First-principles data

## SrPtO3 [Pnma]
r2SCAN+rVV10 results
shear modulus of elasticity: 44 GPa
E-modulus: 115 GPa

## Nb2CSe2 [P3m1]
r2SCAN+rVV10 results
shear modulus of elasticity: 51 GPa
E-modulus: 124 GPa

## NaLi5Zn6V5SbO24 [P1]
DFT-PBEsol results
shear modulus of elasticity: 20 GPa
E-modulus: 53 GPa

## BeB2 [Cmcm]
DFT (r2SCAN) results
shear modulus of elasticity: 171 GPa
E-modulus: 387 GPa
measured: BeB2 (P6/mmm): shear modulus = 154 GPa (ceramic, contains a small amount of Be2B, sample density 2.25 g/cm3)

## TiV3Ni12 [P4/mmm]
DFT (r2SCAN) results
shear modulus of elasticity: 105 GPa
E-modulus: 275 GPa

## Lu5Bi3S12 [P21/m]
r2SCAN+rVV10 results
shear modulus of elasticity: 21 GPa
E-modulus: 52 GPa

## PdSn3O8 [Cmmm]
r2SCAN+rVV10 results
shear modulus of elasticity: 91 GPa
E-modulus: 240 GPa

## Hf3Sn5O16 [C2]
r2SCAN+rVV10 results
shear modulus of elasticity: 86 GPa
E-modulus: 226 GPa

## GaSeBr [P3m1]
r2SCAN+D4 results
shear modulus of elasticity: 13 GPa
E-modulus: 34 GPa

## AgVWO6 [P-1]
DFT (r2SCAN) results
shear modulus of elasticity: 32 GPa
E-modulus: 84 GPa

## ZnAlAsTe [Pmn21]
DFT (r2SCAN) results
shear modulus of elasticity: 33 GPa
E-modulus: 85 GPa

## ZnRe2N4 [Pnnm]
DFT (r2SCAN) results
shear modulus of elasticity: 99 GPa
E-modulus: 257 GPa